1. Cu3AsO4 (I-42m, No. 121): HSE06+SOC undoped carriers of each sign (300 K) 1.9e+16 per cm³